DFT results

[r2SCAN on r2SCAN+rVV10 geometries] F-terminated m-HfO2(-111) (18.3 F nm⁻²), N atom (bonded to 2 C and Ta, and to Hf of the surface; N-C 1.49 Å, N-Ta 2.08 Å, N-surface Hf 2.36 Å) of intact adsorbed Ta(NMe2)5, surface coverage 0.76 nm⁻² (remark: the surface is metastable, as it has a lower form; a bond of the surface opens): ground-state Bader charge of N = -1.28 e, q_Bader(N) with the core hole (hole charge included) = -1.20 e, adsorbate Bader electron gain in the core-hole state (overstates charge transfer) = 0.14
[r²SCAN] wurtzite GaN (P63mc), As on N's site next to Ca on Ga's site, charge +3: Bader partial charge q on one nitrogen atom lying 1.6 Å from the defect center = -1.49 e, Bader partial charge q on one nitrogen atom lying 1.8 Å from the defect center = -1.46 e, Bader partial charge q on one nitrogen atom lying 2.3 Å from the defect center = -1.62 e, Bader partial charge q on one gallium atom lying 3.0 Å from the defect center = 1.58 e, Bader partial charge q on one gallium atom lying 3.1 Å from the defect center = 1.56 e, Bader partial charge q on one gallium atom lying 3.3 Å from the defect center = 1.63 e